First-principles data

## reduction [Sn(C6H5O7)(OH)3]²⁻ + 2 H⁺ + 2 e⁻ = [Sn(C6H4O7)(H2O)]²⁻ + 2 H2O in aqueous solution, ligand, in any protonation state: citrate
PBE0-D3(BJ)/SMD//B3LYP-D4 with 12 explicit outer waters results
remark: the method's mean absolute error on like measurements is 0.19 V
standard reduction potential on the SHE scale: 0.20 V

## the aqueous half-reaction [Co(C5H7O2)(H2O)4]²⁺ + e⁻ ⇌ [Co(C5H7O2)(H2O)4]⁺, ligand, in any protonation state: acetylacetonate
LC-ωPBE-D3(BJ)/SMD//B3LYP-D4 with no outer waters and a literature proton hydration energy results
remark: the same calculation in ωB97M-V/SMD missed its lab check; the method's mean absolute error on like measurements is 0.44 V
standard reduction potential on the SHE scale: 1.73 V

## half-reaction [GeF2(OH)2(H2O)2](aq) + 2 e⁻ ⇌ [GeOF2]²⁻(aq) + 3 H2O
r²SCAN-D4/SMD//B3LYP-D4 with 12 explicit outer waters results
remark: the method's mean absolute error on like measurements is 0.30 V
standard reduction potential on the SHE scale: -0.71 V

## reduction [PtCl(OH)5]²⁻ + 2 H⁺ + 2 e⁻ = [PtCl(OH)3]²⁻ + 2 H2O in aqueous solution
DLPNO-CCSD(T)/CBS//B3LYP-D4 plus ωB97M-V/SMD solvation with no outer waters results
remark: the same calculation in ωB97M-V/SMD missed its lab check; the method's mean absolute error on like measurements is 0.29 V
standard reduction potential on the SHE scale: 0.92 V

## the aqueous half-reaction [TiCl(OH)4]⁻ + e⁻ ⇌ [TiCl(OH)4]²⁻
r²SCAN-D4/SMD//B3LYP-D4 with no outer waters and a literature proton hydration energy results
remark: the same calculation in ωB97M-V/SMD missed its lab check; the method's mean absolute error on like measurements is 0.26 V
standard reduction potential on the SHE scale: -1.85 V

## [CuF(H2O)5]²⁺/[CuF(H2O)5]⁺ redox pair in water
ωB97M-V/SMD//B3LYP-D4 with no outer waters and a literature proton hydration energy results
remark: this method missed its lab check; the method's mean absolute error on like measurements is 0.49 V
standard reduction potential on the SHE scale: 3.39 V

## aqueous reduction reaction [MoO3F(H2O)]⁻ + H2O + H⁺ + e⁻ ⟶ [MoOF(OH)3(H2O)]⁻
PBE0-D3(BJ)/SMD//B3LYP-D4 with no outer waters results
remark: the same calculation in ωB97M-V/SMD missed its lab check; the method's mean absolute error on like measurements is 0.38 V
standard reduction potential on the SHE scale: -0.11 V

## aqueous redox couple [MoOF(OH)3(H2O)]⁻/[MoF(OH)4(H2O)]⁻, written as [MoOF(OH)3(H2O)]⁻ + H⁺ + e⁻ ⇌ [MoF(OH)4(H2O)]⁻
PBE0-D3(BJ)/SMD//B3LYP-D4 with no outer waters results
remark: the same calculation in ωB97M-V/SMD missed its lab check; the method's mean absolute error on like measurements is 0.38 V
standard reduction potential on the SHE scale: -0.59 V

## aqueous [Ni(NH3)2(H2O)4]³⁺ + e⁻ → [Ni(NH3)2(H2O)4]²⁺
LC-ωPBE-D3(BJ)/SMD//B3LYP-D4 with no outer waters and a literature proton hydration energy results
remark: the same calculation in ωB97M-V/SMD missed its lab check; the method's mean absolute error on like measurements is 0.44 V
standard reduction potential on the SHE scale: 2.68 V

## the aqueous half-reaction [WOF3(OH)(H2O)] + H⁺ + e⁻ ⇌ [WOF3(H2O)2]
r²SCAN-D4/SMD//B3LYP-D4 with no outer waters results
remark: the same calculation in ωB97M-V/SMD missed its lab check; the method's mean absolute error on like measurements is 0.26 V
standard reduction potential on the SHE scale: -0.70 V

## the aqueous half-reaction [AsO2(HPO4)(OH)]²⁻ + 2 H⁺ + 2 e⁻ ⇌ [As(PO4)(OH)2]²⁻ + H2O, ligand, in any protonation state: phosphate
ωB97M-V/SMD//B3LYP-D4 with no outer waters results
remark: this method missed its lab check; the method's mean absolute error on like measurements is 0.49 V
standard reduction potential on the SHE scale: 0.51 V

## electrode half-reaction [WO2F(OH)(H2O)2] + H⁺ + e⁻ = [WOF(OH)2(H2O)2] in water
ωB97M-V/SMD//B3LYP-D4 with no outer waters results
remark: this method missed its lab check; the method's mean absolute error on like measurements is 0.49 V
standard reduction potential on the SHE scale: -0.45 V

## the aqueous half-reaction [WOF3(H2O)2] + H⁺ + e⁻ ⇌ [WF3(OH)(H2O)2]
ωB97M-V/SMD//B3LYP-D4 with no outer waters results
remark: this method missed its lab check; the method's mean absolute error on like measurements is 0.49 V
standard reduction potential on the SHE scale: -0.75 V

## [VF5(OH)]¹⁻/²⁻ couple in aqueous solution
ωB97M-V/C-PCM//B3LYP-D4 with no outer waters and a literature proton hydration energy results
remark: the same calculation in ωB97M-V/SMD missed its lab check
standard reduction potential on the SHE scale: 1.67 V

## one-electron reduction of aqueous [TiF2(OH)2(H2O)2] to [TiF2(OH)2(H2O)2]⁻
PBE0-D3(BJ)/SMD//B3LYP-D4 with no outer waters and a literature proton hydration energy results
remark: the same calculation in ωB97M-V/SMD missed its lab check; the method's mean absolute error on like measurements is 0.38 V
standard reduction potential on the SHE scale: -1.06 V

## the aqueous half-reaction [Cu(C6H5O)(H2O)5]⁺ + e⁻ ⇌ [Cu(C6H5O)(H2O)] + 4 H2O, ligand, in any protonation state: phenolate
ωB97M-V/SMD//B3LYP-D4 with no outer waters and a literature proton hydration energy results
remark: this method missed its lab check; the method's mean absolute error on like measurements is 0.49 V
standard reduction potential on the SHE scale: 0.65 V